First-principles data

With r2SCAN meta-GGA, we obtain for Mn1 Pt3 (space group #139) a L* value of 84, a redness (a*) of -2, a CIELAB b* (+ yellow, − blue) of -1 and a metric chroma C*ab of 2.
Calculations on In1 Pd1 Zr2 (space group #123) with r2SCAN meta-GGA yield a L* value of 75, a redness (a*) of 1, a CIELAB b* (+ yellow, − blue) of 4 and a metric chroma C*ab of 4.
With r2SCAN meta-GGA, we obtain for Co1 Nb1 Ti1 (space group #63) a L* value of 82, a redness (a*) of -1, a CIELAB b* (+ yellow, − blue) of 3 and a metric chroma C*ab of 3.
With r2SCAN meta-GGA, we obtain for Ir2 Mg5 (space group #194) a L* value of 78, a redness (a*) of 2, a CIELAB b* (+ yellow, − blue) of 1 and a metric chroma C*ab of 2.
Calculations on Au1 Ge3 La2 Rh4 (space group #115) with r2SCAN meta-GGA yield a L* value of 77, a redness (a*) of 0.00, a CIELAB b* (+ yellow, − blue) of 2 and a metric chroma C*ab of 2.
With r2SCAN meta-GGA, we obtain for Cu2 Sn1 (space group #227) a L* value of 89, a redness (a*) of 0.00, a CIELAB b* (+ yellow, − blue) of 1 and a metric chroma C*ab of 1.
With r2SCAN meta-GGA, we obtain for Co2 Fe1 (space group #123) a L* value of 76, a redness (a*) of 3, a CIELAB b* (+ yellow, − blue) of -1 and a metric chroma C*ab of 3.
Calculations on Cr4 Ga1 S8 (space group #216) with r2SCAN meta-GGA yield a L* value of 63, a redness (a*) of -3, a CIELAB b* (+ yellow, − blue) of 0.00 and a metric chroma C*ab of 3.
Calculations on B1 Hf1 Rh1 Ru2 (space group #123) with r2SCAN meta-GGA yield a L* value of 73, a redness (a*) of 2, a CIELAB b* (+ yellow, − blue) of -5 and a metric chroma C*ab of 6.
With r2SCAN meta-GGA, we obtain for Al3 Pt1 U2 (space group #194) a L* value of 80, a redness (a*) of 2, a CIELAB b* (+ yellow, − blue) of 3 and a metric chroma C*ab of 3.
Calculations on Cu2 Hf1 In3 Ni1 Zr2 (space group #38) with r2SCAN meta-GGA yield a L* value of 78, a redness (a*) of -4, a CIELAB b* (+ yellow, − blue) of 5 and a metric chroma C*ab of 6.
Calculations on Cu1 Pt4 (space group #166) with r2SCAN meta-GGA yield a L* value of 89, a redness (a*) of 0.00, a CIELAB b* (+ yellow, − blue) of 4 and a metric chroma C*ab of 4.
Calculations on Li8Pb3 (space group R-3m) with r2SCAN meta-GGA yield a L* value of 65, a redness (a*) of 16, a CIELAB b* (+ yellow, − blue) of -15 and a metric chroma C*ab of 22.
With r2SCAN meta-GGA, we obtain for B29 Na2 (space group #44) a L* value of 57, a redness (a*) of -2, a CIELAB b* (+ yellow, − blue) of -3 and a metric chroma C*ab of 3.
With r2SCAN meta-GGA, we obtain for As2 Pd4 Y1 (space group #65) a L* value of 77, a redness (a*) of 1, a CIELAB b* (+ yellow, − blue) of 4 and a metric chroma C*ab of 4.
Calculations on Pt1 Y2 Zn2 (space group #12) with r2SCAN meta-GGA yield a L* value of 79, a redness (a*) of 0.00, a CIELAB b* (+ yellow, − blue) of 11 and a metric chroma C*ab of 11.
With r2SCAN meta-GGA, we obtain for BaCu3 (space group R-3m) a L* value of 77, a redness (a*) of 4, a CIELAB b* (+ yellow, − blue) of -1 and a metric chroma C*ab of 4.
With r2SCAN meta-GGA, we obtain for Ca2Pd4P3 (space group I-4m2) a L* value of 72, a redness (a*) of 3, a CIELAB b* (+ yellow, − blue) of 6 and a metric chroma C*ab of 7.
With r2SCAN meta-GGA, we obtain for Pt5 Rh1 Zn6 (space group #10) a L* value of 80, a redness (a*) of 1, a CIELAB b* (+ yellow, − blue) of 6 and a metric chroma C*ab of 6.
Calculations on Rh3PdSn2 (space group Cmmm) with r2SCAN meta-GGA yield a L* value of 80, a redness (a*) of 1, a CIELAB b* (+ yellow, − blue) of 1 and a metric chroma C*ab of 2.
With r2SCAN meta-GGA, we obtain for LaYGe (space group I4/mmm) a L* value of 74, a redness (a*) of 2, a CIELAB b* (+ yellow, − blue) of 7 and a metric chroma C*ab of 7.
With r2SCAN meta-GGA, we obtain for SrMg2Ga (space group P4/nmm) a L* value of 86, a redness (a*) of -3, a CIELAB b* (+ yellow, − blue) of -1 and a metric chroma C*ab of 3.
With r2SCAN meta-GGA, we obtain for Ag1 Sn8 Sr2 (space group #123) a L* value of 91, a redness (a*) of 0.00, a CIELAB b* (+ yellow, − blue) of 4 and a metric chroma C*ab of 4.
Calculations on Au1 Ga2 La1 Mg1 (space group #44) with r2SCAN meta-GGA yield a L* value of 79, a redness (a*) of 3, a CIELAB b* (+ yellow, − blue) of 1 and a metric chroma C*ab of 4.
With r2SCAN meta-GGA, we obtain for YbAl2 (space group Fd-3m) a L* value of 80, a redness (a*) of 0.00, a CIELAB b* (+ yellow, − blue) of -6 and a metric chroma C*ab of 6.
Calculations on Ge2 La1 Ni2 Y1 (space group #164) with r2SCAN meta-GGA yield a L* value of 74, a redness (a*) of 10, a CIELAB b* (+ yellow, − blue) of 9 and a metric chroma C*ab of 13.
Calculations on P3 Rh6 Sc1 Si1 (space group #174) with r2SCAN meta-GGA yield a L* value of 77, a redness (a*) of -3, a CIELAB b* (+ yellow, − blue) of 3 and a metric chroma C*ab of 4.
With r²SCAN+rVV10, we obtain for Ba2 N1 Sb1 Sr1 (space group #123) a L* value of 62, a redness (a*) of 0.00, a CIELAB b* (+ yellow, − blue) of -1 and a metric chroma C*ab of 1.
Calculations on Ga3 Mg2 Zn2 (space group #12) with r2SCAN meta-GGA yield a L* value of 91, a redness (a*) of 0.00, a CIELAB b* (+ yellow, − blue) of -1 and a metric chroma C*ab of 1.
Calculations on Ag2 Au1 Ca3 (space group #65) with r2SCAN meta-GGA yield a L* value of 81, a redness (a*) of -2, a CIELAB b* (+ yellow, − blue) of 7 and a metric chroma C*ab of 7.
With r2SCAN meta-GGA, we obtain for Fe1 Rh2 Sc1 (space group #123) a L* value of 78, a redness (a*) of 5, a CIELAB b* (+ yellow, − blue) of 1 and a metric chroma C*ab of 5.
Calculations on Ca1 Sc1 Zn17 (space group #160) with r2SCAN meta-GGA yield a L* value of 83, a redness (a*) of -1, a CIELAB b* (+ yellow, − blue) of -6 and a metric chroma C*ab of 6.